DFT (r2SCAN) gives a (110)-oriented surface of YAgSe2 in P-42_1m (terminated by a half-occupied layer of Ag over Se) an outward displacement of the outermost Ag atoms relative to the slab centre of -0.94 angstrom.